Computed values

According to DFT-r2SCAN, the (100) surface plane of strontium magnesium tantalate (P21/c, No. 14) has a surface formation energy of 1.40 J/m2.

At the DFT-r2SCAN level, the (103) surface of Sc2TiAl6 (I41/amd) shows a surface formation energy of 1.40 J/m2.

At the DFT-r2SCAN level, the (110) surface plane of HfGa2Al (I-4m2, No. 119) shows a surface formation energy of 1.72 J/m2.

According to DFT (LDA), the (001) surface plane of Sr2LaCu2ZnSi3 (Cmcm, No. 63) has a surface formation energy of 1.26 J/m2.

At the DFT-PBEsol level, the (151) surface plane of NbW2B (Cmcm, No. 63) shows a surface formation energy of 3.76 J/m2.

According to r2SCAN+rVV10, the (11-21) surface plane of Cs2Sc4O7 (P-31m, No. 162) has a surface formation energy of 0.93 J/m2.

At the DFT-r2SCAN level, the (01-15) surface plane of LaB2C (R-3m, No. 166) shows a surface formation energy of 1.46 J/m2.

At the DFT-r2SCAN level, the (110) surface plane of Na2CaGeO4 (Pmn21, No. 31) shows a surface formation energy of 0.65 J/m2.